Computed values

* Sc4C3 in I-43d: r²SCAN unit-cell parameter a 7.205 Å [experiment: a = 7.208 Å (cubic, anti-Th3P4 type, metal-rich side, in equilibrium with Sc2C, diffraction)]
* Ti3Co2Al3 in P-62m: r²SCAN unit-cell parameter a 6.735 Å, lattice parameter c 2.948 Å, density ρ 4.911 g cm⁻³, average nearest-neighbor distance 2.552 Å, shortest interatomic distance 2.496 Å
* Cd2SSe in I41/amd: r²SCAN unit-cell parameter a 5.576 Å, lattice parameter c 11.13 Å, density ρ 6.446 g cm⁻³, average nearest-neighbor distance 2.724 Å, shortest interatomic distance 2.702 Å
* CaPd<sub>3</sub>Bi in Imma, No. 74: r²SCAN unit-cell parameter a 5.563 Å, b-axis length 7.883 Å, lattice parameter c 9.340 Å